DFT results

Task: estimate the HSE06+D3(BJ) result for ZrHf2Se5S (Cm) (remark: doubtful: it includes the strain energy of another functional's geometry).
Answer: enthalpy of mixing ΔH_mix from the P-31m end members ZrHf2Se6 and ZrHf2S6 1.643 meV/atom

Task: estimate the HSE result for the (11-20) surface of Ni3Fe (R-3m) (4.9 Å film).
Answer: calculated energy band gap 0.00 eV

Task: estimate the r²SCAN result for the (110) surface plane of Ti2TaRh3 (P4/mmm) (t_film = 8.2 Å).
Answer: calculated energy band gap 0.00 eV

Q: What does GGA-PBEsol give for the (110) surface plane of Pb2Ti3O8 (C2/m) (t_film = 16.0 Å)?
A: The E_vac − E_VBM is 5.21 eV.